DFT results

SnIn2Y5 (I4/mcm, no. 140) by r2SCAN → electronic density of states N(EF) with SO coupling 0.77 per eV per atom
Bi3In4Ca2 (C2/m, no. 12) by r2SCAN+rVV10 → electronic density of states N(EF) with SO coupling 0.47 per eV per atom
NiPt5Ag2 (I4/mmm) by r2SCAN → electronic density of states N(EF) with SO coupling 0.92 per eV per atom
La3ScTe6 (Pnnm) by r2SCAN+rVV10 → electronic density of states N(EF) with SO coupling 0.011 per eV per atom
Sn4Au3PdLa2 (P-4m2, no. 115) by r2SCAN → electronic density of states N(EF) with SO coupling 0.43 per eV per atom
Zn2Au4Ca (I4/mmm, no. 139) by r2SCAN → electronic density of states N(EF) with SO coupling 0.30 per eV per atom
PdHfSi (Pnma, no. 62) by r2SCAN → electronic density of states N(EF) with SO coupling 0.06 per eV per atom
WCo5Al4 (P4/mmm) by r2SCAN → electronic density of states N(EF) with SO coupling 0.25 per eV per atom, cohesive energy Ec including the spin-orbit interaction 4.91 eV per atom